DFT results

Compound  Space group  Case  Theory  Energy of formation [eV per atom]  measured
FeB-type YNi  Pnma  -  r2SCAN+D4  -0.36  -
rhombohedral perovskite CsGeI3  -  -  r2SCAN0  -0.96  -
antifluorite Li2O  -  -  SCAN  -2.02  formation enthalpy = -597.9 kJ/mol, or -2.066 eV/atom (cubic, 298.15 K)
KTP-type TlTiO(PO4)  -  -  GGA-PBEsol  -2.41  -
corundum-type Cr2O3  -  -  HSEsol  -2.44  formation enthalpy = -1139.7 kJ/mol (298 K)
TeCl4  C2/c  -  rVV10  -0.78  formation enthalpy = -326.4 kJ/mol (298 K)
antifluorite K2Se  Fm-3m  -  LDA  -1.14  formation enthalpy = -373 kJ/mol (CaF2 structure (C1), 298 K)
MnP-type NiSi  Pnma  on the r2SCAN structure  RPA  -0.38  formation enthalpy = -20.6 kcal/mol (298 K)